{"compound": "VBe4", "space_group": "I4/mmm", "system": "(001) slab", "method": "r2SCAN meta-GGA", "vacuum work function [eV]": 4.91}
{"compound": "BaPt3Cu2", "space_group": "P6/mmm", "system": "(10-10) slab", "method": "r2SCAN meta-GGA", "vacuum work function [eV]": 2.65}
{"compound": "CaNiGa2", "space_group": "Cmcm", "system": "(130) slab, non-spin-polarized", "method": "r2SCAN meta-GGA", "vacuum work function [eV]": 3.59}
{"compound": "Sm3Rh2Ge3", "space_group": "Cmcm", "system": "(010) slab", "method": "r2SCAN meta-GGA", "vacuum work function [eV]": 2.84}
{"compound": "Th3Ga2", "space_group": "P4/mbm", "system": "(211) slab", "method": "r2SCAN meta-GGA", "vacuum work function [eV]": 3.34}
{"compound": "Ta5W3", "space_group": "P4/mmm", "system": "(214) slab", "method": "r2SCAN meta-GGA", "vacuum work function [eV]": 4.02}
{"compound": "Mn2Al2Ge", "space_group": "C2/m", "system": "(11-1) slab", "method": "r2SCAN meta-GGA", "vacuum work function [eV]": 4.07}
{"compound": "Ni4Ge3Si", "space_group": "P21/m", "system": "(012) slab, non-spin-polarized", "method": "r2SCAN meta-GGA", "vacuum work function [eV]": 4.74}
{"compound": "ThRu3Si2", "space_group": "P6/mmm", "system": "(10-11) surface", "method": "r2SCAN meta-GGA", "vacuum work function [eV]": 4.34}
{"compound": "Zr2Ti3Ge4", "space_group": "Pnma", "system": "(100) slab", "method": "r2SCAN meta-GGA", "vacuum work function [eV]": 3.64}
{"compound": "La2TlIn", "space_group": "P4/mmm", "system": "(113) slab", "method": "r2SCAN meta-GGA", "vacuum work function [eV]": 3.14}
{"compound": "Pt5S4", "space_group": "P21/c", "system": "(10-2) slab", "method": "r2SCAN+rVV10", "vacuum work function [eV]": 5.40}
{"compound": "ScGe2", "space_group": "Cmcm", "system": "(111) slab", "method": "GGA-PBEsol", "vacuum work function [eV]": 4.12}
{"compound": "B11 TiCu", "system": "(102) slab", "method": "r2SCAN meta-GGA", "vacuum work function [eV]": 4.24}
{"compound": "LuPdIn", "space_group": "P-62m", "system": "(30-32) slab", "method": "r2SCAN meta-GGA", "vacuum work function [eV]": 3.83}
{"compound": "TiCdAl2", "space_group": "P4/mmm", "system": "(101) slab", "method": "r2SCAN meta-GGA", "vacuum work function [eV]": 4.00}